Computed values

formula & symmetry & system & functional & result \\
\hline
tribarium silicate (Ba$_3$SiO$_5$) & I4/mcm & Fe at the Si position, on 1 of 4 sublattice sites & mBEEF & calculated gap between filled and empty levels 0.000 eV \\
SnHg$_2$GeAs$_4$ & I$\bar{4}$ & - & HSE06 & calculated gap between filled and empty levels 0.030 eV \\
V$_2$MgP$_2$O$_{10}$ & C2/m & neutral O monovacancy (site 1 of 4), 30-atom host supercell & HSE06 & calculated gap between filled and empty levels 0.462 eV; net spin moment of the cell 6 μB; largest spin moment on one atom 2.186 μB \\
SnPbS$_2$ & C2/m & neutral Pb antisite on the S site (site 4 of 4), 48-atom host supercell & PBEsol & calculated gap between filled and empty levels 0.000 eV \\
potassium hexafluoropalladate(IV) (K$_2$PdF$_6$) & P$\bar{3}$m1 & neutral Pd self-interstitial, 27-atom host supercell & GW (G₀W₀@r²SCAN) & calculated gap between filled and empty levels 2.781 eV \\
Al$_4$In$_2$As$_5$Sb & P3m1 & Ge at the Al position (site 2 of 4), on 1 of 16 sublattice sites & HSE06 & calculated gap between filled and empty levels 0.000 eV \\
Mg$_2$Ba$_2$Sb$_2$O & P6$_3$/mmc & neutral O monovacancy, 42-atom host supercell & HSE06 & calculated gap between filled and empty levels 0.722 eV \\
Ba4SbBr5 & C2/m & Se substituting for Br (3-fold site), 1 in 15 & RS-DDH & calculated gap between filled and empty levels 1.552 eV; net spin moment of the cell 1 μB; largest spin moment on one atom 0.229 μB \\